Crystal  Case  Method  Remark  Molecular adsorption energy (negative if bound) [eV]
a-SiO$_{2}$ with a surface OH coverage of 4.1 per nm²  dichlorobis(cyclopentadienyl)hafnium adsorbed, slab cell with a surface area of 1.45 nm²  r2SCAN+rVV10  not checked against measurements; one patch of a glass that a learned potential made; the reference surface relaxed to a lower form; the slab has a lower form  -1.31
a-HfO$_{2}$ with a surface OH coverage of 6.7 per nm²  SnCl4 adsorbed, slab cell with a surface area of 1.19 nm²  rev-vdW-DF2//r2SCAN+rVV10  not checked against measurements; one patch of a glass that a learned potential made  -1.75
bare Ru(0001)  (1,3-cyclohexadiene)(p-cymene)ruthenium adsorbed, 1.01 nm² cell  rev-vdW-DF2//r2SCAN+rVV10  this method missed its lab check on desorption; crowded by its periodic images; the adsorbed molecule has a nearly broken bond  -2.74
bare Cu(111)  HfI4 adsorbed on a full inhibitor layer of butanethiol (bound by BuSH → C4H9S* + ½ H2; 6.1 per nm²), 1.48 nm² cell  r2SCAN+rVV10  not checked against measurements  -0.39
clean tungsten (110) surface  H2 adsorbed on a full inhibitor layer of trimethoxy(propyl)silane (bound by Si(nPr)(OMe)3 → SiC5H13O2* + CH2O* + ½ H2; 2.0 per nm²), slab cell with a surface area of 1.48 nm²  r2SCAN+rVV10  this method missed its lab check on layers' densities and losses; the reference surface relaxed to a lower form  -0.05
a-Si$_{3}$N$_{4}$ with 4.3 NH$_{2}$/nm² and 4.3 NH/nm²  benzotriazole adsorbed, slab cell with a surface area of 1.16 nm²  r2SCAN+rVV10  not checked against measurements; one patch of a glass that a learned potential made; the slab has a lower form  -1.09
clean TiN(100) surface  tricarbonyl(trimethylenemethane)ruthenium adsorbed on a full inhibitor layer of 1,2,4-triazole (bound by triazole → C2H2N3* + ½ H2; 5.6 per nm²), less one molecule per cell,, slab cell with a surface area of 1.78 nm²  rev-vdW-DF2//r2SCAN+rVV10  not checked against measurements  -0.72
clean molybdenum (110) surface  MoCl5 adsorbed on a full inhibitor layer of phenol (bound by phenol → C6H5O* + ½ H2; 2.6 per nm²), slab cell with a surface area of 1.54 nm²  rev-vdW-DF2//r2SCAN+rVV10  not checked against measurements; the adsorbed precursor is ionized, so this holds only at about one per cell  -1.24
a-Al$_{2}$O$_{3}$ with a surface OH coverage of 7.2 per nm²  SiH2Cl2 adsorbed, slab cell with a surface area of 1.11 nm²  rev-vdW-DF2//r2SCAN+rVV10  not checked against measurements; includes a surface proton's move; one patch of a glass that a learned potential made; the slab has a lower form  -0.94